{"formula": "Li3Zn", "sg": "I4/mmm", "case": "on the lattice of Pd3Zn", "xc": "r2SCAN", "density of states within about 0.2 eV of the Fermi level [states/eV per atom]": 0.341, "mean Fermi velocity [10⁵ m/s]": 9.190}
{"formula": "Y₂RuP", "sg": "Amm2, orthorhombic", "xc": "LDA", "density of states within about 0.2 eV of the Fermi level [states/eV per atom]": 0.537, "mean Fermi velocity [10⁵ m/s]": 3.360}
{"formula": "W4MoC5", "sg": "Amm2", "xc": "LDA", "density of states within about 0.2 eV of the Fermi level [states/eV per atom]": 0.163}
{"formula": "Sc3GeSe2", "sg": "Immm", "xc": "HSE12", "density of states within about 0.2 eV of the Fermi level [states/eV per atom]": 0.236}
{"formula": "InSn", "sg": "Pm3̄m, cubic", "xc": "rVV10", "density of states within about 0.2 eV of the Fermi level [states/eV per atom]": 0.541, "mean Fermi velocity [10⁵ m/s]": 12.64}
{"formula": "Ca2Au3Ga", "sg": "Pmm2", "xc": "HSE06", "density of states within about 0.2 eV of the Fermi level [states/eV per atom]": 0.411, "shear modulus (Hill average) [GPa]": 19.83, "Young's modulus (Hill average) [GPa]": 53.53, "Poisson's ratio (Hill average)": 0.350, "longitudinal speed of sound in a polycrystal [km/s]": 3.091, "transverse speed of sound in a polycrystal [km/s]": 1.486}
{"formula": "MgAgBi", "sg": "P4/nmm, tetragonal", "xc": "r2SCAN+rVV10", "density of states within about 0.2 eV of the Fermi level [states/eV per atom]": 0.141}
{"formula": "PrAuSn", "sg": "P6₃mc, hexagonal", "xc": "r2SCAN", "remark": "doubtful: the run may have ended in a false, metastable or unconverged electronic or spin state", "density of states within about 0.2 eV of the Fermi level [states/eV per atom]": 2.256, "spin polarisation near the Fermi level [%]": 88.62, "largest spin moment on one atom [μB]": 2.263}